According to SevenNet-0 (machine-learned potential), trigonal K3H2Cl (P-3m1) has an elastic modulus C44 of 10.78 GPa, a Poisson's ratio (Hill) of 0.251, a polycrystalline P-wave velocity of 4.171 km/s, an aggregate shear-wave velocity V_S of 2.406 km/s and an elastic Debye temperature θ_D of 266.6 K.
At the EAM (force field) level, Co2Pt2NiAl (P4mm) (remark: doubtful: it relaxed to a cell whose proportions differ from the given one's by over 8%) shows an elastic modulus C44 of 72.90 GPa, a Poisson's ratio (Hill) of 0.343, a polycrystalline P-wave velocity of 4.201 km/s, an aggregate shear-wave velocity V_S of 2.054 km/s and an elastic Debye temperature θ_D of 291.3 K.